Formula & Space group & System & Method & Remark & Cell length a [Å] & c-axis length [Å] \\
\hline
Pu & Fddd, #70 & under biaxial strain of +1.2% in the (010) plane & r²SCAN & doubtful & 3.658 & 6.945 \\